Computed values

La3V2O7 in I4/mmm by mBEEF (remark: not the ground state) => net magnetization 0.41 Bohr magnetons per atom
tetragonal NbTiAs in P4/nmm, No. 129, using the TiNbSb cell parameters by r2SCAN+SOC => near-Fermi-level density of states (DOS, window half-width ≈ 0.2 eV) 0.658 states/eV per atom